DFT results

With r2SCAN, we obtain for MnRhLi2 (Fm-3m) (at 3 GPa) a magnetization M of 1.14 Bohr magnetons per atom.
Calculations on a 2D sheet of SnSe (tin selenide) (+3% biaxial strain in its plane) with HSE06 (remark: doubtful: the k-points may have missed a band edge, or a crossing of bands) yield a calculated E_g of 1.44 eV.
Calculations on a 2D sheet of AlGa5Se6 (-1.5% biaxial strain in its plane) with PBE (remark: without LO-TO splitting) yield a highest Γ-point phonon frequency of 386 cm-1.
Calculations on GaIn3Sb4 (P3m1) with PET-OMAD-S (machine-learned potential) yield an atomic volume of 33.1 A^3/atom.